DFT results

We ran HSE06 on a regular O atom (as a self-trapping site) near the interface of amorphous HfO2 on amorphous InGaZn4O7 (3.7 Å into the amorphous HfO2 from interface 1, at a site bonded to 2 Hf) (remark: one site in one model; shallow levels aren't counted) and found that its stable charge with the Fermi level at the VBM of amorphous InGaZn4O7 is 2 e and its stable charge with the Fermi level at the CBM of amorphous InGaZn4O7 is 0.00 e.
We ran HISS on N on O's site near the interface of amorphous Al2O3 on amorphous InGaZn4O7 (2.2 Å into the amorphous InGaZn4O7 from interface 1, at a site bonded to 4 Zn) (remark: one site in one model; shallow levels aren't counted; includes a wider rearrangement of the stack; a more oxidized form may be more stable) and found that its stable charge with the Fermi level at the VBM of amorphous InGaZn4O7 is 5 e and its stable charge with the Fermi level at the CBM of amorphous InGaZn4O7 is -1 e.